First-principles data

[PBEsol] Al2SbBi [Pm, monoclinic], Pm order with 56% unlike pairs: volume = 30.6 Å³ per atom
[PET-OMAD-S+D3(BJ) (machine-learned potential)] BaZnAsF [P4/nmm, tetragonal], -0.8% uniaxial strain along [100]: volume = 19.9 Å³ per atom
[PBEsol] W2MoO9 [Cmmm, orthorhombic], -4.5% biaxial strain in the (010) plane, other dimensions held: mean in-plane stress, positive in tension = -28.30 GPa
[r2SCAN] In6PAs5 [P3m1, trigonal], -1.2% biaxial strain in the (0001) plane: strain normal to the (0001) plane = 0.711 %